First-principles data

[r2SCAN+rVV10] non-crystalline In2O3, reaction In-O + NH3 → In-NH2 + H-O of one molecule with one In-O bond, TS, typical 2.24 Å In–O bond with attacked In (6 O) and leaving O (4 In, angles to the bond 99°, 100°, 103°) (remark: a learned potential made the glass; other bonds change too; the attacked bond doesn't fully break): atoms-in-molecules (AIM) charge on the In undergoing attack = 1.88 e, Bader charge of the leaving oxygen = -1.30 e, q_Bader(N of the molecule) = -1.35 e, Bader charge of the transferred hydrogen = 0.57 e
[r2SCAN+rVV10] non-crystalline InGaZnO4, reaction In-O + HF → In-F + H-O of one molecule with one In-O bond, at one 2.1 Å bond picked for a low product, with the attacked In bonded to 5 O, and the leaving O to 2 In and 2 Zn at angles of 101°, 119° and 128° to the bond, before the molecule comes (remark: a learned potential made the glass): atoms-in-molecules (AIM) charge on the In undergoing attack = 1.92 e, Bader charge of the leaving oxygen = -1.25 e